Simulation summary

1. Nb1 O6 Sr2 Ti1 in P4/mmm: DFT (PBE) mean density of states in a window of roughly ±0.4 eV centred on EF 0.210 states/eV per atom
2. TaNbN2 in Pmm2, neutral N vacancy (next to 2 Nb and 4 Ta), 32-atom cell: revPBE (remark: doubtful) mean density of states in a window of roughly ±0.4 eV centred on EF 0.195 states/eV per atom
3. ordered Hf0.5Zr0.5STe in P3m1: PBE+D3(BJ) mean density of states in a window of roughly ±0.4 eV centred on EF 0.214 states/eV per atom
4. HfTaC2 in R-3m, neutral Hf vacancy, 28-atom cell: DFT (PBE) mean density of states in a window of roughly ±0.4 eV centred on EF 0.213 states/eV per atom